DFT results

Compound & System & Method & Remark & Vibrational frequency of B in the fixed host (lowest of three modes) [cm⁻¹] & Vibrational frequency of B in the fixed host (middle of three modes) [cm⁻¹] & Vibrational frequency of B in the fixed host (highest of three modes) [cm⁻¹] \\
\hline
atomic B on the Si-terminated C49-TiSi2(021) surface & axes a < c < b, 1.2 B atoms/nm², most stable site & rev-vdW-DF2 & the real surface would probably be partly covered by its own adatoms & 320 & 353 & 880 \\